r2SCAN ΔSCF predicts that an O atom (of a hydroxyl; neighbours Zn at 2.21 Å (which has 4 O), In at 2.26 Å (6 O), In at 2.43 Å (6 O); H at 0.973 Å; 0.97 Å from the defect) at interstitial H (charge +1; as a hydroxyl; nearest metals Zn at 2.6 Å, In at 2.6 Å, In at 2.7 Å, Ga at 3.3 Å and Ga at 3.6 Å) in a-InGaZnO4 (low density, 4.75 g/cc) (remark: a learned potential made the glass; includes a lasting rearrangement of the glass; without the cell's charged background, about 0.2 eV higher per unit of positive charge) has an oxygen 1s core-level binding energy minus its mean value in the film without defects of 1.59 eV.